LAK ΔSCF on r2SCAN geometries run on In-Ga-O in the amorphous phase (In:Ga at. ratio 3:1), In atom (with a share of the trapped electrons; neighbours O at 2.06, 2.13, 2.23 and 2.27 Å; nearest metal In at 2.71 Å; 2.03 Å from the defect) at an O vacancy with one H 3.7 Å away (charge -1; as H on metal; the missing O was bonded to 2 In and 1 Ga; the metals nearest to the vacant site are In at 2.0 Å, In at 2.0 Å, In at 3.4 Å, In at 3.4 Å and In at 3.5 Å) (remark: not checked against measurements; a learned potential made the glass; metals trap two of the electrons, and in HSE06 such forms are almost never as stable as charge +1; without the cell's charged background, about 0.2 eV higher per unit of positive charge) finished: In 3d XPS binding energy shift vs. the mean over In atoms in the defect-free film = -0.33 eV
r2SCAN ΔSCF run on a-In–Ga–Zn–O with cation ratio In:Ga:Zn = 2:3:1, In atom (with a share of the trapped electrons; neighbours O at 2.09, 2.16, 2.31 and 2.54 Å; nearest metal In at 2.83 Å; 4.63 Å from the defect) at interstitial H (charge -1; as a hydroxyl; nearest metals In at 2.6 Å, Ga at 2.6 Å, In at 2.7 Å, Ga at 2.8 Å and In at 2.8 Å) (remark: not checked against measurements; a learned potential made the glass; metals trap two of the electrons, and in HSE06 such forms are almost never as stable as charge +1; includes a lasting rearrangement of the glass; without the cell's charged background, about 0.2 eV higher per unit of positive charge) finished: In 3d XPS binding energy shift vs. the mean over In atoms in the defect-free film = -0.10 eV
LAK ΔSCF on r2SCAN geometries run on amorphous In-Ga oxide (In:Ga = 1:2), In atom (neighbours O at 2.06, 2.11, 2.13, 2.15 and 2.22 Å; nearest metal Ga at 2.99 Å), defect-free, quenched sample 5 (remark: not checked against measurements; a learned potential made the glass) finished: In 3d XPS binding energy shift vs. the mean over In atoms in the defect-free film = 0.24 eV
HSE06 ΔSCF on r2SCAN geometries run on a-In₂O₃, In atom (neighbours O at 2.02, 2.06, 2.06, 2.15 and 2.47 Å; nearest metal In at 3.31 Å; 3.27 Å from the defect) at interstitial H (charge +1; as a hydroxyl; nearest metals In at 2.6 Å, In at 2.7 Å, In at 3.1 Å, In at 3.3 Å and In at 3.4 Å) (remark: not checked against measurements; a learned potential made the glass; includes a lasting rearrangement of the glass; without the cell's charged background, about 0.2 eV higher per unit of positive charge) finished: In 3d XPS binding energy shift vs. the mean over In atoms in the defect-free film = 0.03 eV
LAK ΔSCF on r2SCAN geometries run on In-Zn-O in the amorphous phase (In:Zn at. ratio 2:1), In atom (with a share of the trapped electrons; neighbours O at 2.12, 2.19, 2.23 and 2.30 Å; nearest metal In at 2.84 Å; 4.78 Å from the defect) at an O vacancy holding one H (charge -1; as H on metal; the missing O was bonded to 4 In; nearest metals In at 2.0 Å, In at 2.2 Å, In at 2.3 Å, In at 2.6 Å and Zn at 3.5 Å) (remark: not checked against measurements; a learned potential made the glass; it may ionize in a larger cell; metals trap two of the electrons, and in HSE06 such forms are almost never as stable as charge +1; without the cell's charged background, about 0.2 eV higher per unit of positive charge) finished: In 3d XPS binding energy shift vs. the mean over In atoms in the defect-free film = -0.32 eV
LAK ΔSCF on r2SCAN geometries run on In-Zn-O in the amorphous phase (In:Zn at. ratio 1:3), In atom (neighbours O at 2.13, 2.15, 2.17, 2.19, 2.20 and 2.27 Å; nearest metal Zn at 3.03 Å), defect-free, melt-quenched sample 6 (remark: not checked against measurements; a learned potential made the glass) finished: In 3d XPS binding energy shift vs. the mean over In atoms in the defect-free film = -0.28 eV
LAK ΔSCF on r2SCAN geometries run on amorphous In-Ga oxide (In:Ga = 1:1), In atom (neighbours O at 2.05, 2.06, 2.08, 2.22 and 2.23 Å; nearest metal In at 3.29 Å; 2.56 Å from the defect) at interstitial H (charge +1; as a hydroxyl; nearest metals Ga at 2.4 Å, In at 2.6 Å, In at 2.6 Å, In at 2.7 Å and In at 2.9 Å) (remark: not checked against measurements; a learned potential made the glass; without the cell's charged background, about 0.2 eV higher per unit of positive charge) finished: In 3d XPS binding energy shift vs. the mean over In atoms in the defect-free film = 0.12 eV
r2SCAN ΔSCF run on a-In–Ga–Zn–O with cation ratio In:Ga:Zn = 5:1:3, metal atom (of those within 4 Å) whose 1s level changes most at interstitial H (charge +1) (remark: not checked against measurements; a learned potential made the glass; without the cell's charged background, about 0.2 eV higher per unit of positive charge; some sites aren't minima in HSE06; some sites include a lasting rearrangement of the glass) finished: In 3d core-level shift (CLS) averaged over 14 In sites and referenced to the mean In binding energy in the defect-free film = 0.23 eV, lowest In 3d binding energy shift among 14 In sites with respect to the In average in the defect-free film = -0.20 eV, In 3d BE shift vs. the defect-free film's In mean (highest of 14 sites occupied by In) = 0.78 eV, In 3d core-level shift (CLS) averaged over the 9 sites with 5 O as bonded neighbours and referenced to the mean In binding energy in the defect-free film = 0.27 eV, In 3d core-level shift (CLS) averaged over the 5 sites with 6 O as bonded neighbours and referenced to the mean In binding energy in the defect-free film = 0.16 eV, Zn 2p core-level shift (CLS) averaged over 8 Zn sites and referenced to the mean Zn binding energy in the defect-free film = 0.14 eV
r2SCAN ΔSCF run on zincblende indium monophosphide (F4̄3m, No. 216), P_In-C_P, charge -1, atom: In with 1 C at 2.32 Å and 3 P at 2.58 to 2.59 Å, 2.3 Å from the defect (remark: such values missed their lab check, which had only other elements; one k-point can split like atoms by about 0.3 eV) finished: In 3d binding energy shift with respect to the pristine bulk = -0.13 eV, initial-state contribution to the In 3d core-level shift relative to the perfect crystal = -0.12 eV, final-state contribution to the In 3d core-level shift relative to the perfect crystal = -0.01 eV
r2SCAN ΔSCF run on amorphous In-Ga-Zn oxide (In:Ga:Zn = 3:2:1), In atom (with a share of the trapped electrons; neighbours O at 2.14, 2.15, 2.18, 2.24 and 2.39 Å; nearest metal In at 3.11 Å; 1.97 Å from the defect) at an O vacancy with one H 2.8 Å away (charge -1; as H on metal; the missing O was bonded to 4 In; the metals nearest to the vacant site are In at 1.7 Å, In at 2.0 Å, In at 2.2 Å, In at 2.4 Å and Ga at 3.4 Å) (remark: not checked against measurements; a learned potential made the glass; it may ionize in a larger cell; metals trap two of the electrons, and in HSE06 such forms are almost never as stable as charge +1; without the cell's charged background, about 0.2 eV higher per unit of positive charge) finished: In 3d XPS binding energy shift vs. the mean over In atoms in the defect-free film = -0.32 eV
PBEsol ΔSCF on r2SCAN geometries run on monoclinic HfO2 (P21/c), In on Hf's site next to interstitial Cu, charge +2, atom: In with 7 O at 2.11 to 2.34 Å and 1 Cu at 2.56 Å, part of the defect (remark: such values missed their lab check, which had only other elements) finished: In 3d core-level binding energy shift relative to substitutional In on the Hf site in charge state -1 = 0.85 eV
r2SCAN ΔSCF on HSE06 geometries run on a-SiO₂ on a-InGaZnO₄ (model 2), In atom (bonded to 4 O at 2.03 to 2.22 Å; 2.9 Å from the defect's centre; 5.7 Å into the amorphous InGaZnO4 from the other interface) at an O vacancy with added Cl (charge +1; 6.4 Å into the amorphous InGaZnO4 from the interface) in a stack (remark: atoms' shifts narrowly missed their lab check; one small model of the interface; includes a wider rearrangement of the stack) finished: In 3d CLS vs. mean BE inside defect-free a-InGaZnO₄ = 0.27 eV